Calculated properties

added Co atom in a-Ge2As3Se5, charge +3, Fermi level at mid-gap, mean over cells' lowest sites / DD-PBE0 on r²SCAN geometries (remark: not checked against measurements; a learned potential made the glass; the guest binds to a flaw of the glass in some cells; charge or spin leaves the guest in some cells) / E_sol (ref. free Co atom): -2.10 eV
amorphous SiOₓ with x = 1.75 (modelled as Si40O70), one N2 molecule, at one cell's lowest site, centred 3.4 Å from the nearest atom of the undisturbed glass, closest contact N to O 3.31 Å / rev-vdW-DF2 on r²SCAN+rVV10 geometries (remark: not checked against measurements; the glass is a bond-switching model) / E_sol (vs. free gas, < 0 if bound): -0.30 eV
HfC (Fm-3m, No. 225), V_C–F complex, F next to 6 Hf, including the vacancy's formation, F taken from HF with release of H2, removed C referred to the pure element / RPBE on rescaled r²SCAN geometries (remark: not checked against measurements) / dissolution energy neglecting zero-point vibrations: -0.03 eV / solution energy including r2SCAN zero-point energy: -0.09 eV
Ni3Si (Pm-3m), Ca on Si's site, rich limits set by the pure elements or spontaneous vacancies, ignoring other compounds / optB86b-vdW on r²SCAN geometries (remark: not checked against measurements) / heat of solution of bulk calcium at the Ni-rich limit: 1.05 eV / heat of solution of bulk calcium at the Si-rich limit: 2.86 eV
NiSi2 (Fm-3m, No. 225), Hf substitutional on Si (HfSi), rich limits set by the pure elements or spontaneous vacancies, ignoring other compounds / PBEsol on r²SCAN geometries (remark: not checked against measurements) / heat of solution of bulk hafnium at the Ni-rich limit: -0.36 eV / heat of solution of bulk hafnium at the Si-rich limit: 0.32 eV
RhSi (Pnma, No. 62), La substitutional on Si (LaSi) / RPBE on r²SCAN geometries (remark: not checked against measurements; may not be converged with the cell's size) / defect formation energy of dissolved La, chemical potentials fixed by bulk La and bulk Si: 2.81 eV
MoN (Pnma, No. 62), Nb substitutional on Mo (NbMo) / PBEsol on r²SCAN geometries (remark: not checked against measurements; the perfect host can distort, which makes this less sure) / defect formation energy of dissolved Nb, chemical potentials fixed by bulk Nb and bulk Mo: -1.14 eV
IrSi (Pnma), Ag on Ir's site / RPBE on r²SCAN geometries (remark: not checked against measurements) / defect formation energy of dissolved Ag, chemical potentials fixed by bulk Ag and bulk Ir: 1.44 eV
TaN (P-6m2), interstitial Cd / PBEsol on r²SCAN geometries (remark: not checked against measurements; a structure wasn't relaxed in its final electronic state; a lower, disordered structure isn't counted; it pushes an atom of Ta off its site) / E_sol(Cd) vs. bulk Cd: 15.22 eV
HfB2 (P6/mmm), Sn on Hf's site, rich limits set by the pure elements or spontaneous vacancies, ignoring other compounds / RPBE on r²SCAN geometries (remark: not checked against measurements; may not be converged with the cell's size) / heat of solution of bulk tin at the Hf-rich limit: 6.87 eV / heat of solution of bulk tin at the B-rich limit: 3.93 eV
WC (P-6m2, No. 187), He interstitial (He_i), most stable site, He next to 3 W and 6 C, He taken from He gas / r²SCAN+rVV10 on rescaled r²SCAN geometries (remark: not checked against measurements) / dissolution energy neglecting zero-point vibrations: 5.31 eV / solution energy including r2SCAN zero-point energy: 5.45 eV
W (Pm-3n, No. 223), Ir interstitial (Ir_i) / r2SCAN (remark: not checked against measurements) / E_sol(Ir) vs. bulk Ir: 7.00 eV